r2SCAN run on BaTa2O6 (P4/m) finished: formation energy = -3.27 eV/atom
r²SCAN+rVV10 run on ZnGaGeN3 (Cc) finished: formation energy = -0.49 eV/atom
r2SCAN run on Li4Mg3O5 (R-3m) finished: formation energy = -2.45 eV/atom
r2SCAN run on LiZn5BeAl3As2S8 (P1) finished: formation energy = -1.00 eV/atom
r2SCAN run on Ni2Hf3S6 (P31m) finished: formation energy = -1.46 eV/atom
r2SCAN run on Cs2In2O3(O2) (C2) finished: formation energy = -1.43 eV/atom
r2SCAN run on Y17Zr2N21 (C2/m) finished: formation energy = -1.80 eV/atom
r²SCAN+rVV10 run on RaHfN2 (R-3m) finished: formation energy = -1.25 eV/atom
r²SCAN+rVV10 run on CsKSiAs2 (C2/m) finished: formation energy = -0.59 eV/atom
HSE06 run on Zn2SiS4 (I-42m) finished: formation energy = -0.86 eV/atom
r2SCAN run on FeOsIrGe (F-43m) finished: formation energy = 0.01 eV/atom
r2SCAN run on Y3Ru4Si4 (I4/mmm) finished: formation energy = -0.92 eV/atom
r2SCAN run on Sc6Al4N3 (P4/mmm) finished: formation energy = -1.22 eV/atom
r²SCAN+rVV10 run on NaSr2Nb3Ru8Sn5 (P4/mmm) finished: formation energy = -0.39 eV/atom
r²SCAN+rVV10 run on CoSc2SbI2 (P3m1) finished: formation energy = -1.04 eV/atom
HSE06 run on Ge3Si (I-42d) finished: formation energy = 0.01 eV/atom